At the PBE0-D3(BJ) level, the gas-phase reaction ZnHMe → ZnMe + H shows a Zn-H bond length to the leaving ligand in the reactant of 1.526 Å, a total Wiberg-Mayer bond order to the leaving ligand of 0.55, a relaxed force constant of the dissociating bond of 220 N/m, a Bader charge of the leaving ligand in the reactant of -0.37 e and a De (frozen fragment geometries) of 334 kJ/mol.